DFT results

formula & space group & case & theory & remark & substitution energy [eV] \\
\hline
Sn2TiO4 & P42/mbc & Sc substituting for Sn, 1 in 8 & vdW-DF-C09 & doubtful: it includes the strain energy of another functional's geometry & -3.4 \\
C15 TaV2 & - & substitutional Sc on the vanadium site (Sc_V), site fraction 1/16 & PET-OMAD-S (machine-learned potential) & - & 1.7 \\
barium platinum oxide Ba4PtO6 & R-3c & substitutional Nb on the Pt site (NbPt), site fraction 1/4 & optB88-vdW & doubtful: it includes the strain energy of another functional's geometry & -6.1 \\
magnesium platinum silicide MgPtSi & Pnma & substitutional Sb on the Si site (SbSi), site fraction 1/16 & GGA-PBEsol & - & 0.9 \\
francium lead antimonide FrPbSb & C2/m & substitutional Te on the Sb site (TeSb), site fraction 1/12 & GGA-PBEsol & - & -0.6 \\
tungsten molybdenum aluminum nitride W2MoAl3N6 & P3m1 & substitutional Ru on the Mo site (RuMo), site fraction 1/4 & PET-OMat-S (machine-learned potential) & - & 0.6 \\
Y2NO & R-3m & substitutional Cl on the N site (ClN), site fraction 1/7 & SevenNet-0 (machine-learned potential) & - & 2.2 \\
intermetallic Ti2Ag & I4/mmm & substitutional In on the Ti site (InTi), site fraction 1/18 & r²SCAN & - & -0.1 \\
AgC2N2H4S & P-1 & Zn substituting for Ag, 1 in 6 & PET-OMat-S+D3(BJ) (machine-learned potential) & - & -0.8 \\
YGe2NbO8 & I-4m2 & substitutional Si on the Ge site (SiGe) (site 1 of 2), site fraction 1/8 & GGA-PBEsol & - & -3.4 \\
Pt4S4Se3Te & P3m1 & substitutional Cr on the Pt site (CrPt) (next to 6 Se), site fraction 1/12 & SevenNet-0 (machine-learned potential) & doubtful: it includes the strain energy of another functional's geometry & -0.2 \\
scandium gallium aluminum nitride Sc2GaAlN4 & P2/m & substitutional Cd on the Al site (CdAl), site fraction 1/4 & SCAN & doubtful: it includes the strain energy of another functional's geometry & 5.7 \\
U2N2Te & I4/mmm & substitutional C on the N site (CN), site fraction 1/10 & DFT-LDA & doubtful: it includes the strain energy of another functional's geometry & 3.0 \\
cadmium mercury sulfide CdHgS2 & Pna21 & substitutional P on the S site (PS) (site 2 of 2), site fraction 1/16 & MACE-MPA-0 (machine-learned potential) & - & 1.1 \\
Cs2SnCl4Br2 & I4/mmm & substitutional Te on the Cl site (TeCl), site fraction 1/16 & GGA-PBEsol & - & 2.8 \\
rhodium copper germanide Rh2CuGe & Fm-3m & substitutional Ru on the Rh site (RuRh), site fraction 1/16 & r2SCAN+rVV10 & doubtful & 0.7 \\